Simulation summary

Q: What does PET-OMat-S (machine-learned potential) give for tetragonal FePt4Zn (space group P4/mmm, no. 123) (remark: without LO-TO splitting)?
A: The top optical phonon is 241 cm-1.

Q: What does PET-OMat-S (machine-learned potential) give for orthorhombic Pt5Cu2Al7 (space group Cmmm, no. 65)?
A: The energy of formation is -0.76 eV/atom.

Task: estimate the Stillinger-Weber (force field) result for monoclinic Hg3Zn3Se4Te2 (space group Cm, no. 8) (under biaxial strain of -1.6% in the (100) plane).
Answer: volume 26.8 Å³/atom

Task: estimate the PET-OMat-S (machine-learned potential) result for Ta2Nb2AsP7 (space group P1).
Answer: energy of formation -0.60 eV/atom